First-principles data

Crystal, Space group, Functional, Remark, "E_onset (direct absorption, α = 1/μm) [eV]", Computed absorption onset relative to the band gap [eV], "E_onset (direct absorption, α = 10/μm) [eV]", Direct optical absorption coefficient α at λ = 589 nm [per μm], Photovoltaic efficiency limit of a 0.5 μm film from direct optical transitions [%]
CrCmO4Cl, "C2/m, #12", r2SCAN shifted to the HSE06 gap, -, 2.93, 0.30, 3.34, 0.00, 4.6
Cs2Hf2O5, "C2/m, #12", r2SCAN shifted to the HSE06 gap, -, 6.16, 0.75, 6.50, 0.00, 0.0
Ba4GaSbO8, "Cmmm, #65", r2SCAN shifted to the HSE06 gap, -, 4.60, 0.26, 5.36, 0.00, 0.0
RbYBe2Br8, "R-3, #148", r2SCAN+rVV10 shifted to the HSE06 gap, -, 4.38, 0.06, 5.10, 0.00, 0.0
LiGaSi2O6, "C2/c, #15", r2SCAN shifted to the HSE06 gap, -, 6.76, 0.25, 7.83, 0.00, 0.0
CsNaPuO3, "P2_1/m, #11", r2SCAN shifted to the HSE06 gap, -, 2.86, 0.13, 3.24, 0.00, 5.9
VPO4·H2O, "C2/c, #15", r2SCAN+U shifted to the HSE06 gap, -, 3.49, 0.14, 5.02, 0.00, 1.3
LiCdPSe4, "I-4, #82", r2SCAN+rVV10 shifted to the HSE06 gap, -, 3.19, 0.43, 3.67, 0.00, 2.5
Cs2MgBe2Se4, C2/m, r2SCAN+rVV10 shifted to the HSE06 gap, -, 3.89, 0.54, 4.45, 0.00, 0.5
RbLaF4, "P4/mmm, #123", r2SCAN shifted to the HSE06 gap, -, 9.32, 0.76, 9.41, 0.00, 0.0
RbBiF4, "Pmmn, #59", r2SCAN shifted to the HSE06 gap, -, 6.63, 0.12, 6.68, 0.00, 0.0
Sr(BF4)2, P-3m1, r2SCAN+rVV10 shifted to the HSE06 gap, -, 10.73, 0.52, 11.44, 0.00, 0.0
Li2CaHfF8, "I-4, #82", r2SCAN shifted to the HSE06 gap, -, 9.53, 0.06, 9.91, 0.00, 0.0
Ba5Er8Zn4O21, "I4/m, #87", r2SCAN shifted to the HSE06 gap, 4f levels left out, 5.50, 0.57, 6.07, 0.00, 0.0
K3SmEr2O6, C2/m, r2SCAN shifted to the HSE06 gap, 4f levels left out, 5.68, 0.21, 5.82, 0.00, 0.0
C12H10N2S2Sn, "P-1, #2", r2SCAN+rVV10 shifted to the HSE06 gap, -, 2.81, 0.07, 2.92, 0.00, 6.5
Na6Sr3P4S16, "R3m, #160", r2SCAN shifted to the HSE06 gap, -, 3.93, 0.46, 4.93, 0.00, 0.2
Ba3TeO4Br2, "Amm2, #38", r2SCAN+rVV10 shifted to the HSE06 gap, -, 4.95, 0.48, 5.20, 0.00, 0.0
TlHIF7, P-1, r2SCAN shifted to the HSE06 gap+SOC, -, 5.45, 0.02, 5.61, 0.00, 0.0
C16H15NO2, "P-1, #2", r2SCAN+rVV10 shifted to the HSE06 gap, -, 3.73, 0.50, 4.45, 0.00, 1.1
C11H11F2NO3, "P2_1, #4", r2SCAN+rVV10 shifted to the HSE06 gap, -, 4.93, 0.00, 4.97, 0.00, 0.0
BaSr(O2)2, "C2/m, #12", r2SCAN shifted to the HSE06 gap, -, 4.81, 0.11, 5.72, 0.00, 0.0
NH4(H3PO4)(H2PO4), "P2_1/c, #14", r2SCAN+rVV10 shifted to the HSE06 gap, -, 8.40, 0.80, 9.32, 0.00, 0.0
YCd4O(BO3)3, "Cm, #8", r2SCAN shifted to the HSE06 gap, -, 4.83, 1.08, 5.73, 0.00, 0.0
C7H20Cl3CoN4O5, "Pc, #7", r2SCAN+rVV10 shifted to the HSE06 gap, -, 5.44, 0.96, 6.32, 0.00, 0.0
Cs2YF5, "P4/mmm, #123", r2SCAN shifted to the HSE06 gap, -, 8.33, 0.14, 9.88, 0.00, 0.0
C8H34Al2N6O16P4, P-1, r2SCAN+rVV10 shifted to the HSE06 gap, -, 7.72, 0.56, 8.84, 0.00, 0.0
Cs5K3Cl8, R-3m, r2SCAN+rVV10 shifted to the HSE06 gap, -, 6.31, 0.16, 6.87, 0.00, 0.0
CsCo2SbBr8, R-3, r2SCAN+U+rVV10 shifted to the HSE06 gap, -, 3.32, 0.04, 3.49, 0.00, 2.1
Li2SrPbBr6, "R3, #146", r2SCAN+rVV10 shifted to the HSE06 gap, -, 4.53, 0.16, 4.87, 0.00, 0.0
NaPbYF6, "P4_2nm, #102", r2SCAN shifted to the HSE06 gap, -, 6.59, 0.00, 6.62, 0.00, 0.0
Sr2SnSeS3, Ama2, r2SCAN+rVV10 shifted to the HSE06 gap, -, 3.38, 0.19, 3.57, 0.00, 1.7